α-cristobalite SiO2(101) with 4.9 F per nm², etch step (*O)SiF3 + H(g) → *OH + SiF3(g) (H• breaking the last Si-O back bond, from the O side; once the site has reacted with 2 HF), 1.63 nm² cell / r2SCAN+rVV10 (remark: not checked against measurements; a better way to the gas may need less) / energy required to desorb the volatile reaction product: 0.55 eV